DFT results

| compound | system | functional | remark | result |
|---|---|---|---|---|
| p(2×2) asymmetric-dimer model of clean Ge(100) | one impact of a neutral 15 eV Ar atom, straight down the normal, aimed 1.00 Å off the Ge atom sitting 1.6 Å below the top and 1.57 Å off the Ge atom sitting 3.0 Å below the top, slab at 0 K, depth measured downward from the host's highest atom, negative above | r2SCAN molecular dynamics | one trajectory, not a mean | E_kin,proj(t = 44 fs) 5.58 eV; E_kin,proj(t = 56.1 fs) 6.63 eV; E_kin,proj(t = 79.5 fs) 5.19 eV; E_kin,proj(t = 135.7 fs) 3.35 eV; E_kin,proj(t = 180.7 fs) 3.86 eV; E_kin,proj(t = 210.6 fs) 3.94 eV |
| α-quartz SiO2(0001) with 9.7 geminal silanols per nm² plus 2.8 HF per nm² | one impact of a neutral 25 eV Ar atom, incident along the normal, on a line that passes 1.49 Å from H 2.4 Å above the top and 1.65 Å from O 1.6 Å above the top, slab at 0 K, depths below the host's highest atom, negative above it | r2SCAN molecular dynamics | the total energy wasn't well conserved; one trajectory, not a mean | E_kin,proj(t = 1.2 fs) 25.03 eV; E_kin,proj(t = 7.1 fs) 25.01 eV; E_kin,proj(t = 13 fs) 24.70 eV; E_kin,proj(t = 18.9 fs) 23.26 eV; E_kin,proj(t = 25 fs) 20.63 eV; E_kin,proj(t = 31.5 fs) 17.59 eV |
| clean (-111) surface of monoclinic HfO2 | one impact of a neutral 25 eV Ar atom, incident 30° off normal, on a line 0.55 Å from Hf 1.2 Å below the top and 1.68 Å from O 0.6 Å below the top, slab at 0 K, depth measured down from the highest host atom, negative above it | r2SCAN molecular dynamics | one trajectory, not a mean | E_kin,proj(t = 37 fs) 8.34 eV; E_kin,proj(t = 45.6 fs) 11.70 eV; E_kin,proj(t = 54.2 fs) 12.02 eV; E_kin,proj(t = 62.7 fs) 12.15 eV; E_kin,proj(t = 71.1 fs) 12.19 eV; E_kin,proj(t = 79.6 fs) 12.20 eV |